Computed values

Formula & System & Method & Remark & Shortest edge of the pseudocubic cell [Å] & Middle edge of the pseudocubic cell [Å] & Longest edge of the pseudocubic cell [Å] \\
\hline
antipolar Hf$_{0.5}$Zr$_{0.5}$O$_{2}$ (orthorhombic, Pbca, No. 61) with cation-site occupancies of 3.12% Gd and 3.12% Sc and a compensating O-site vacancy fraction of 1.56% & fully relaxed, single Hf$_{15}$Zr$_{15}$GdScO$_{63}$ SQS & r²SCAN+rVV10 & not checked against measurements & 5.018 & 5.086 & 5.246 \\
Ga-substituted Pbca Hf$_{0.5}$Zr$_{0.5}$O$_{2}$ (antipolar orthorhombic), Ga/(all cations) = 12.5%, compensating O vacancy site fraction = 3.12% & fully relaxed, single Hf$_{14}$Zr$_{14}$Ga$_{4}$O$_{62}$ SQS & r2SCAN & not checked against measurements & 5.012 & 5.063 & 5.205 \\